hybrid DFT (HSE06) run on Ge_Mo point defect in suspended monolayer 2H-MoS2 (remark: such sites, shapes and spins missed their lab check) finished: d_min(Ge–S) in charge state +1 = 2.41 Å, Bader (QTAIM) charge of the Ge atom, q = +1 = 1.39 e, d_min(Ge–S) in charge state 0 = 2.38 Å, Bader (QTAIM) charge of the Ge atom, q = 0 = 1.39 e, total spin magnetization for charge state -1 = 1 μ_B, d_min(Ge–S) in charge state -1 = 2.36 Å
hybrid DFT (HSE06) run on 1T-HfS2 (space group P-3m1), Ge on Hf's site finished: nearest-neighbour distance dNN of Ge (neighbour: S), charge +2 = 2.21 Å, Ge displacement from the ideal lattice site, charge state +2 = 0.79 Å, nearest-neighbour distance dNN of Ge (neighbour: S), charge 0 = 2.41 Å, Ge displacement from the ideal lattice site, charge state 0 = 0.01 Å, nearest-neighbour distance dNN of Ge (neighbour: S), charge -1 = 2.48 Å, Ge displacement from the ideal lattice site, charge state -1 = 0.01 Å